[DD-RSH-CAM] B-Ta2O5 (C2/c), interstitial Fe (remark: a lower state may be missing; less sure for a partly filled d or f shell; a charge may not be stable; this method missed its lab check): transition level above valence band (+2/+1) = 5.09 eV, transition level below conduction band (+2/+1) = 0.56 eV, transition level above valence band (+1/0) = 5.26 eV, transition level below conduction band (+1/0) = 0.39 eV
[DD-RSH-CAM] cubic ordered In0.75Al0.25As (P-43m, #215), substitutional Ru on the Al site, atomically ordered alloy (remark: spin-orbit coupling matters here, and is left out; less sure for a partly filled d or f shell): transition level above valence band (+1/0) = 0.70 eV, transition level below conduction band (+1/0) = 0.45 eV, transition level above valence band (0/-1) = 1.04 eV, transition level below conduction band (0/-1) = 0.12 eV
[DD-RSH-CAM] zinc blende SiC, interstitial Mo atom (remark: a lower state may be missing; less sure for a partly filled d or f shell; this method missed its lab check): transition level above valence band (+3/+2) = 0.64 eV, transition level below conduction band (+3/+2) = 1.80 eV, transition level above valence band (+2/+1) = 0.95 eV, transition level below conduction band (+2/+1) = 1.50 eV, transition level above valence band (+1/0) = 1.71 eV, transition level below conduction band (+1/0) = 0.74 eV
[DD-RSH-CAM] alpha-Si3N4, substitutional H on the N site, Wyckoff 2a site, 3-fold coordinated by Si, mean neighbour distance 1.73 Å (remark: the carriers may be the host's own; a charge may not be stable): transition level above valence band (-2/-4) = 6.46 eV, transition level below conduction band (-2/-4) = 0.79 eV
[r²SCAN with HSE06 band edges] anatase TiO2 (I41/amd), P on O's site (remark: an unsure finite-size correction; the host's gap is unsure; this method missed its lab check): transition level above valence band (+7/+5) = 3.05 eV, transition level below conduction band (+7/+5) = 0.58 eV
[G0W0 from r²SCAN + r²SCAN relaxation energies] YAG (Y3Al5O12), substitutional Mo on the Al site, Wyckoff 16a site, 6-fold coordinated by O, mean neighbour distance 1.92 Å (remark: less sure for a partly filled d or f shell; an unsure finite-size correction; the host's gap may be too narrow; not converged with the cell's size; not checked against measurements): transition level above valence band (+3/+2) = 1.99 eV
[DD-RSH-CAM] rhombohedral BaTiO3, substitutional La on the Ti site (remark: less sure for a partly filled d or f shell; a lower state may be missing; a charge may not be stable; the carriers may be the host's own; this method missed its lab check): transition level above valence band (+1/0) = 0.10 eV, transition level below conduction band (+1/0) = 5.21 eV
[DD-RSH-CAM] cubic CaF2 (Fm-3m, #225), substitutional N on the F site (remark: the host's gap may be too wide): transition level above valence band (-1/-2) = 10.52 eV, transition level below conduction band (-1/-2) = 2.82 eV
[r²SCAN+rVV10 with spin–orbit coupling] P on S's site in free-standing monolayer PdS2 (pentagonal) (remark: such values missed their lab check): transition level above valence band (+1/0) = -0.21 eV, transition level below conduction band (+1/0) = 1.62 eV, transition level relative to the vacuum level (+1/0) = -5.95 eV, transition level above valence band (0/-1) = 1.20 eV, transition level below conduction band (0/-1) = 0.22 eV, transition level relative to the vacuum level (0/-1) = -4.55 eV
[DFT-r2SCAN] w-AlN, pair made of substitutional Be on the Al site and an Al vacancy defect, spin state with total moment 1 μB for defect charge +1 and 0 μB for defect charge 0, metastable form of the defect at charge 0 (remark: the same atoms are lower as another defect; this method missed its lab check): transition level above valence band (+1/0) = 1.08 eV, transition level below conduction band (+1/0) = 3.82 eV
[DFT-r2SCAN] zinc blende Si0.5Ge0.5, pair made of substitutional P on the Ge site and substitutional Sb on the Si site, alloy with ordered site occupancies, energetically preferred defect structure taken separately for each charge (remark: not checked against measurements): transition level above valence band (+1/0) = 0.43 eV, pressure coefficient of the transition level's height above the valence band (+1/0) = -5 meV/GPa, pressure coefficient of the transition level's depth below the conduction band (+1/0) = -12 meV/GPa
[DFT-HSE06] orthorhombic ordered Hf0.5Zr0.5O2 (Cmmm, #65), substitutional F on the O site, Wyckoff site 4g with 1 Hf and 2 Zr neighbors at an average distance of 2.10 Å (remark: a lower state may be missing; a charge may not be stable; the host's gap may be too narrow; this method missed its lab check): transition level above valence band (+1/0) = 5.11 eV, transition level below conduction band (+1/0) = 0.21 eV
[DD-RSH-CAM] B20 RuSi, interstitial B atom (remark: an unsure finite-size correction; a lower state may be missing; spin-orbit coupling matters here, and is left out; a less sure level; a charge may not be stable; this method missed its lab check): transition level above valence band (+3/+2) = 0.11 eV, transition level below conduction band (+3/+2) = 0.35 eV
[dielectric-dependent range-separated hybrid r²SCAN] Cl_Se point defect in 1L Janus MoSSe (2H), free-standing (remark: such values missed their lab check): transition level above valence band (+1/0) = 1.52 eV, transition level below conduction band (+1/0) = 1.07 eV, transition level relative to the vacuum level (+1/0) = -4.81 eV, transition level above valence band (0/-1) = 2.37 eV, transition level below conduction band (0/-1) = 0.22 eV, transition level relative to the vacuum level (0/-1) = -3.96 eV
[DFT-HSE06] Zn-substituted h-BN monolayer with an adjacent V_N, Zn on the B sublattice, free-standing (remark: such values missed their lab check): transition level above valence band (+1/0) = -0.49 eV, transition level relative to the vacuum level (+1/0) = -7.05 eV, transition level above valence band (0/-1) = 4.82 eV, transition level relative to the vacuum level (0/-1) = -1.75 eV
[DD-RSH-CAM + a hydrogenic model with r²SCAN's band mass] romarchite (SnO), interstitial Na atom (remark: an unsure finite-size correction; a lower state may be missing; the host's gap may be too wide; this method missed its lab check): transition level above valence band (+1/0) = 0.49 eV, transition level below conduction band (+1/0) = 0.01 eV
[HSEsol] cubic In2O3, pair made of interstitial O and interstitial O, lowest formation energy configuration for each q (remark: the pair may not be bound; not checked against measurements): transition level above valence band (+2/+1) = 0.79 eV, pressure coefficient of the transition level's height above the valence band (+2/+1) = -1 meV/GPa, pressure coefficient of the transition level's depth below the conduction band (+2/+1) = 35 meV/GPa
[DFT-HSE06] zinc blende InP, substitutional C on the In site (remark: a charge may not be stable; this method missed its lab check): transition level above valence band (0/-1) = 1.32 eV, transition level below conduction band (0/-1) = 0.10 eV [experiment: InP (F-43m): defect level above the valence band 41.3 meV (for C, acceptor)]
[r²SCAN+rVV10] an adatom of Br on free-standing monolayer 2H-WS2 (remark: such values missed their lab check): transition level above valence band (+1/0) = -0.08 eV, transition level below conduction band (+1/0) = 2.05 eV, transition level relative to the vacuum level (+1/0) = -6.03 eV, transition level above valence band (0/-1) = 1.22 eV, transition level below conduction band (0/-1) = 0.75 eV, transition level relative to the vacuum level (0/-1) = -4.73 eV
[DD-RSH-CAM + a hydrogenic model with r²SCAN's band mass] Ge-I, interstitial Ag atom (remark: an unsure finite-size correction; a lower state may be missing; spin-orbit coupling matters here, and is left out; too shallow, from the light mass at Γ; less sure for a partly filled d or f shell; this method missed its lab check): transition level above valence band (+1/0) = 0.71 eV, transition level below conduction band (+1/0) = 0.00 eV
[HISS] diamond cubic Si, interstitial H atom, M_tot = 0 μ_B at q = +1, M_tot = 1 μ_B at q = 0 (remark: one charge is never the lowest (negative U); this method missed its lab check): transition level above valence band (+1/0) = 1.21 eV, transition level below conduction band (+1/0) = 0.21 eV [experiment: Si (Fd-3m): defect level below the conduction band 0.16 eV (for H, donor level, interstitial hydrogen)]
[r²SCAN+rVV10 with spin–orbit coupling] free-standing single layer of 2H-MoS2 with one Mo atom removed (remark: such values missed their lab check): transition level above valence band (-1/-2) = 1.90 eV, transition level below conduction band (-1/-2) = -0.17 eV, transition level relative to the vacuum level (-1/-2) = -4.22 eV
[DFT-HSE06] cubic C (Fd-3m, #227), substitutional Ba impurity (remark: not converged with the cell's size; the host's gap may be too narrow): transition level above valence band (-1/-2) = 4.09 eV, transition level below conduction band (-1/-2) = 1.21 eV
[r²SCAN+rVV10 with spin–orbit coupling] In at the Ge site of monolayer GeSe in its puckered, phosphorene-type phase (free-standing) (remark: such values missed their lab check): transition level above valence band (+1/0) = 0.25 eV, transition level below conduction band (+1/0) = 1.32 eV, transition level relative to the vacuum level (+1/0) = -4.72 eV, transition level above valence band (0/-1) = 0.73 eV, transition level below conduction band (0/-1) = 0.83 eV, transition level relative to the vacuum level (0/-1) = -4.24 eV